Computed values

| compound | space group | theory | magnetization M [μB/atom] |
|---|---|---|---|
| orthorhombic CsLuInAsTe2 | Cmcm | r2SCAN+rVV10 | 0.00 |
| rhombohedral IrBO3 | R-3c | r2SCAN | 0.00 |